First-principles data

compound; space group; case; method; surface energy γ [J m⁻²]
Ta11W (010) surface; Cmmm; 13.9 Å film; EAM (force field); 1.98
Pd3Au3Cu2 (100) surface; Immm; 9.8 Å film; PBEsol; 1.72